Computed values

* Sb4SeS5 (P21/m): GGA-PBEsol Sb-site bond length averaged over the 7 nearest neighbours 2.909 Å